First-principles data

When monoclinic (P21/c) Hf0.5Zr0.5O2 with Y on 12.5% of the cation sites and compensating vacancies on 3.12% of the O sites (clamped to the polar phase's (001) plane at 0% biaxial strain, in its own lowest orientation, one quasi-random Hf14Zr14Y4O62 cell) is calculated with r²SCAN (remark: not checked against measurements), the ΔE vs. polar Pca21 film is -21.0 meV per formula unit.

When Pca2₁ ZrO<sub>2</sub> with 3.12% Be on cation sites, compensated by vacancies on 1.56% of O sites (polar-phase (111) in-plane lattice, ε<sub>∥</sub> = 0%, this phase in its lowest-energy epitaxial orientation, single quasirandom Zr<sub>31</sub>BeO<sub>63</sub> supercell) is calculated with GGA-PBEsol (remark: not checked against measurements), the ΔE vs. polar Pca21 film is -0.1 meV per formula unit.